* V_O near the interface of amorphous HfO2 deposited on monolayer WS2, at a depth of 4.3 Å in amorphous HfO2 from interface 2, 4-fold coordinated by Hf: HSE06+D3(BJ) (remark: one site in one model; includes a wider rearrangement of the stack; not converged with the cell's size; a lower structure may be missing; this method missed its lab check) U_eff (q = +1) -0.44 eV
* cubic ZnS (F-43m) with Br on 6.25% of the S sites (1.6×10²¹ cm⁻³), periodic array of neutral dopants, at the undoped r2SCAN lattice, no spin-orbit coupling: DFT (r2SCAN) (remark: not checked against measurements) impurity potential seen by electrons 1.21 eV from EC at a crystal momentum transfer of 1.17 Å⁻¹ (rms matrix element × V_cell) 12 eV Å³
* single Y adatom on monolayer WSe2: r2SCAN+rVV10 nearest-neighbour distance to Se at the preferred adsorption site 2.79 Å, perpendicular height over the clean surface's highest atom, in the most favorable site 2.03 Å, net atomic charge from Bader analysis at the most stable site 0.99 e, adatom local spin magnetic moment, magnitude, by Hirshfeld analysis at the energetically most favorable site 1.53 Bohr magnetons
* second intermediate (INT2) in Si-N bond cleavage by HF2⁻(aq) in silicon nitride represented by the cluster Si(OH)3-NHSiH3, 4 further explicit waters, etchant at 1 mol/L, associative path; at this point: adduct: ωB97M-V/SMD//B3LYP-D4 Wiberg index of the scissile Si–N bond to the leaving group 0.41, IAO charge on the central Si atom 1.89 e, IAO atomic charge on the departing N atom -0.95 e, Wiberg bond index of the newly formed Si–F bond 0.51
* pre-reactive complex of the abstraction Ta(CH3)3Cl2 + NH2 → Ta(CH2)(CH3)2Cl2 + NH3 in the gas phase, multiplicity = 2: PW6B95-D3(BJ)//ωB97X-D3(BJ) (remark: not checked against measurements) H(298 K) − ΣH(free reactants, 298 K) -110.2 kJ/mol
* monoclinic InGaZnO4 (space group P2/m), substitutional nitrogen on the oxygen site paired with a hydrogen interstitial, cation-ordered structure, O site coordinated by 2 Ga + 2 Zn, average distance 2.03 Å, total magnetic moment 1 μB for q = +1 and 0 μB for q = 0, metastable configuration for q = 0: HISS (remark: one charge is never the lowest (negative U); the pair isn't bound at some charges; such values missed their lab check) 0 K emission peak width (FWHM) for capture of a VBM hole by the 0 charge state 0.42 eV
* amorphous mixed oxide of indium, gallium and zinc in the atomic proportions 1:3:6, O atom (bonded to 1 Ga and 2 Zn; 2.68 Å from the defect) at an O vacancy holding one H (charge -1; as H on metal; the missing O was bonded to 4 Zn; nearest metals Zn at 1.6 Å, Zn at 1.8 Å, Zn at 1.8 Å, Zn at 2.3 Å and Zn at 3.1 Å): DFT (r2SCAN) (remark: such values missed their lab check; a learned potential made the glass; metals trap two of the electrons, and in HSE06 such forms are almost never as stable as charge +1) ¹⁷O QCC (C_Q) 3.50 MHz, electric-field-gradient (EFG) asymmetry η 0.42
* bixbyite In2O3 (space group Ia-3), interstitial H next to interstitial O, net spin 1 μB at charge +2 and 0 μB at charge +1, in a metastable form at charge +1: DD-r2SCAN (remark: the pair isn't bound at some charges; such values missed their lab check) vertical emission energy for recombination of a conduction band electron with the defect in charge state +2 0.82 eV
* gaseous InMe(SMe), name: (methanethiolato)(methyl)indium: G0W0@ωB97X-D3(BJ)//ωB97X-D3(BJ) (remark: not checked against measurements) BE of occupied level 1 (levels counted from the highest, degeneracies grouped) 7.4 eV, BE of occupied level 2 (levels counted from the highest, degeneracies grouped) 8.8 eV, BE of occupied level 3 (levels counted from the highest, degeneracies grouped) 9.1 eV, BE of occupied level 4 (levels counted from the highest, degeneracies grouped) 9.7 eV, BE of occupied level 5 (levels counted from the highest, degeneracies grouped) 11.3 eV, BE of occupied level 6 (levels counted from the highest, degeneracies grouped) 11.8 eV
* HfF4 adsorbed on the Si-terminated HfSi(210) surface (b < c < a): RPBE//rev-vdW-DF2 (remark: the same calculation in rev-vdW-DF2 missed its lab check) surface binding energy of the adsorbate, Eb (negative if bound) -1.07 eV, formation energy referenced to solid Hf and gas-phase HF and H2 -7.51 eV
* zinc-blende BN, substitutional carbon on the nitrogen site, net spin moment: 0 μB for charge +1, 1 μB for charge 0: r2SCAN + one-dimensional multiphonon theory with HSE06 coupling (remark: one charge would lose its carrier to a band; such values missed their lab check badly, and real capture can be far faster) hole capture cross-section σp at room temperature via direct multiphonon emission, defect charge q = 0 before capture 8e-17 cm²
* N2H4* dissociation to 2 NH2* on the Mo(321) surface covered with 1.2 C6H6 per nm², surface cell area 1.67 nm²: RPBE//rev-vdW-DF2 (remark: no saddle was found on the path) maximum energy along the proposed reaction path, relative to the adsorbed reactant 0.09 eV, maximum energy along the proposed path relative to the separately adsorbed products 3.64 eV